{"compound": "interstitial H near the interface of amorphous Al2O3 on monolayer WSe2", "system": "0.4 Å into the monolayer WSe2 from interface 2, bonded to 1 O at charge +1, bonded to 1 Al at charge -1", "method": "HSE06+D3(BJ)", "remark": "one site in one model; a metastable level; its depth differs with its charge; this method missed its lab check; includes rebonding", "optical (0 → -1) transition level above the monolayer WSe₂ VBM [eV]": 1.39, "reorganization energy in the final charge state, q = 0 → -1 [eV]": 0.96, "mass-weighted displacement ΔQ between charge states 0 and -1 [amu^½ Å]": 4.7}
{"compound": "an O vacancy near the interface of amorphous HfO2 on monolayer WSe2", "system": "6.3 Å into the amorphous HfO2 from interface 1, at a site bonded to 3 Hf", "method": "HSE06+D3(BJ)", "remark": "one site in one model; one charge is only metastable; the glass itself may hold the carrier; a nearby site is lower; a lower state of another sort isn't counted; includes a wider rearrangement of the stack; not converged with the cell's size; a lower structure may be missing; this method missed its lab check; includes rebonding", "optical (+1 → +2) transition level above the monolayer WSe₂ VBM [eV]": 0.98, "reorganization energy in the final charge state, q = +1 → +2 [eV]": 1.27, "mass-weighted displacement ΔQ between charge states +2 and +1 [amu^½ Å]": 25.8}